inverse trirutile Cr2WO6 (P42/mnm, No. 136) / r2SCAN+U / rms displacement at 298 K (Cr, c): 0.050 Å / rms displacement at 298 K (Cr, perpendicular to c): 0.056 Å / rms displacement at 298 K (W, c): 0.047 Å / rms displacement at 298 K (W, perpendicular to c): 0.052 Å / rms displacement at 298 K (O, c): 0.062 Å / rms displacement at 298 K (O, perpendicular to c): 0.070 Å
Sr2MgSbAs (Cmc21, No. 36) / r2SCAN+rVV10 / rms displacement at 298 K (Sr, a): 0.101 Å / rms displacement at 298 K (Sr, b): 0.113 Å / rms displacement at 298 K (Sr, c): 0.110 Å / rms displacement at 298 K (Mg, a): 0.099 Å / rms displacement at 298 K (Mg, b): 0.107 Å / rms displacement at 298 K (Mg, c): 0.112 Å
CdBeTe2 (Pna21, No. 33) / r2SCAN+rVV10 / rms displacement at 298 K (Cd, a): 0.131 Å / rms displacement at 298 K (Cd, b): 0.126 Å / rms displacement at 298 K (Cd, c): 0.125 Å / rms displacement at 298 K (Be, a): 0.114 Å / rms displacement at 298 K (Be, b): 0.115 Å / rms displacement at 298 K (Be, c): 0.113 Å
ν-DyBO3 / r2SCAN / rms displacement at 298 K (Dy, a): 0.064 Å / rms displacement at 298 K (Dy, b): 0.063 Å / rms displacement at 298 K (Dy, c): 0.061 Å / rms displacement at 298 K (B, a): 0.069 Å / rms displacement at 298 K (B, b): 0.069 Å / rms displacement at 298 K (B, c): 0.069 Å
NaLuS2 (R-3m, No. 166) / r2SCAN / rms displacement at 298 K (Na, c): 0.118 Å / rms displacement at 298 K (Na, perpendicular to c): 0.130 Å / rms displacement at 298 K (Lu, c): 0.093 Å / rms displacement at 298 K (Lu, perpendicular to c): 0.077 Å / rms displacement at 298 K (S, c): 0.089 Å / rms displacement at 298 K (S, perpendicular to c): 0.084 Å
Cu2MnAlSe4 (I-4) / r2SCAN / rms displacement at 298 K (Se, c): 0.108 Å / rms displacement at 298 K (Se, perpendicular to c): 0.108 Å
MnSn2 (I4/mcm, No. 140) / r2SCAN / rms displacement at 298 K (Mn, c): 0.089 Å / rms displacement at 298 K (Mn, perpendicular to c): 0.091 Å / rms displacement at 298 K (Sn, c): 0.108 Å / rms displacement at 298 K (Sn, perpendicular to c): 0.102 Å
melilite-type Sr2MnSi2O7 / r2SCAN+U / rms displacement at 298 K (Sr, c): 0.090 Å / rms displacement at 298 K (Sr, perpendicular to c): 0.096 Å / rms displacement at 298 K (Mn, c): 0.100 Å / rms displacement at 298 K (Mn, perpendicular to c): 0.082 Å / rms displacement at 298 K (Si, c): 0.072 Å / rms displacement at 298 K (Si, perpendicular to c): 0.079 Å
Y2NiTiO6 (P21/c, No. 14) / r2SCAN+U / rms displacement at 298 K (Y, a): 0.071 Å / rms displacement at 298 K (Y, b): 0.063 Å / rms displacement at 298 K (Y, c): 0.072 Å / rms displacement at 298 K (Ni, a): 0.063 Å / rms displacement at 298 K (Ni, b): 0.062 Å / rms displacement at 298 K (Ni, c): 0.061 Å
Mg5Se4S (Immm) / r2SCAN / rms displacement at 298 K (Mg, a): 0.104 Å / rms displacement at 298 K (Mg, b): 0.106 Å / rms displacement at 298 K (Mg, c): 0.103 Å / rms displacement at 298 K (Se, a): 0.086 Å / rms displacement at 298 K (Se, b): 0.084 Å / rms displacement at 298 K (Se, c): 0.085 Å
Na3Mn2SbO6 (C2/m, No. 12) / r2SCAN+U / rms displacement at 298 K (Sb, a): 0.057 Å / rms displacement at 298 K (Sb, b): 0.057 Å / rms displacement at 298 K (Sb, c): 0.064 Å / rms displacement at 298 K (O, a): 0.077 Å / rms displacement at 298 K (O, b): 0.076 Å / rms displacement at 298 K (O, c): 0.080 Å
apatite-type Sr5(AsO4)3Cl / r2SCAN / rms displacement at 298 K (Cl, c): 0.151 Å / rms displacement at 298 K (Cl, perpendicular to c): 0.120 Å
Bi2MgHfO6 (R3) / r2SCAN / rms displacement at 298 K (Bi, c): 0.081 Å / rms displacement at 298 K (Bi, perpendicular to c): 0.092 Å / rms displacement at 298 K (Mg, c): 0.085 Å / rms displacement at 298 K (Mg, perpendicular to c): 0.080 Å / rms displacement at 298 K (Hf, c): 0.075 Å / rms displacement at 298 K (Hf, perpendicular to c): 0.073 Å
Ga4CO4 (Cmc21) / r2SCAN / rms displacement at 298 K (O, a): 0.078 Å / rms displacement at 298 K (O, b): 0.096 Å / rms displacement at 298 K (O, c): 0.091 Å
Ti4GeSi7 (P-1, No. 2) / r2SCAN / rms displacement at 298 K (Ti, a): 0.058 Å / rms displacement at 298 K (Ti, b): 0.059 Å / rms displacement at 298 K (Ti, c): 0.057 Å / rms displacement at 298 K (Ge, a): 0.058 Å / rms displacement at 298 K (Ge, b): 0.074 Å / rms displacement at 298 K (Ge, c): 0.062 Å
Ba3(BO3)As (P63/mmc) / r2SCAN / rms displacement at 298 K (Ba, c): 0.112 Å / rms displacement at 298 K (Ba, perpendicular to c): 0.101 Å / rms displacement at 298 K (B, c): 0.106 Å / rms displacement at 298 K (B, perpendicular to c): 0.078 Å / rms displacement at 298 K (As, c): 0.102 Å / rms displacement at 298 K (As, perpendicular to c): 0.110 Å